Simulation summary

formula; space group; method; result
Mo-Cr-Ga compound MoCr2Ga; Ama2, No. 40; r2SCAN; "Ga 4p orbital occupancy per atom 2.5; Ga 4p-band center vs. E_F (occupied states) -3.34 eV"
RaSbO2Br; Cmcm, No. 63; r2SCAN; "Sb 5s orbital occupancy per atom 1.5; barycentre of the filled part of the Sb 5s band referenced to the valence band edge E_v -6.52 eV; Sb 5p orbital occupancy per atom 1.6; barycentre of the filled part of the Sb 5p band referenced to the valence band edge E_v -3.47 eV; O 2p orbital occupancy per atom 5.1; barycentre of the filled part of the O 2p band referenced to the valence band edge E_v -3.03 eV"
Sc4As3P; Cmmm, No. 65; r2SCAN; "Sc 3d orbital occupancy per atom 1.8; As 4s orbital occupancy per atom 1.6; As 4s-band center vs. E_F (occupied states) -10.69 eV; As 4p orbital occupancy per atom 4.1; As 4p-band center vs. E_F (occupied states) -2.59 eV; P 3p orbital occupancy per atom 4.1"
calcium cerium nitride (CaCeN2); I4_1/amd, No. 141; r2SCAN; "Ce 5d orbital occupancy per atom 1.9; barycentre of the filled part of the Ce 5d band referenced to the valence band edge E_v -1.79 eV; Ce 4f orbital occupancy per atom 0.9; barycentre of the filled part of the Ce 4f band referenced to the valence band edge E_v -0.71 eV; N 2p orbital occupancy per atom 4.2; barycentre of the filled part of the N 2p band referenced to the valence band edge E_v -1.19 eV"